DFT (r2SCAN) run on YZrNi₄Ga₂ [No. 187] finished: volume = 15.2 Å³ per atom
r2SCAN+SOC run on V₂Ni₂PtPd [No. 25], -1% biaxial strain in the (100) plane finished: volume = 12.6 Å³ per atom
hybrid DFT (HSE06) run on SnPd₂Cu [No. 225] finished: volume = 15.5 Å³ per atom
PET-OMAD-S (machine-learned potential) run on BaTeSe₂ [No. 99], +2% biaxial strain in the (001) plane finished: volume = 31.0 Å³ per atom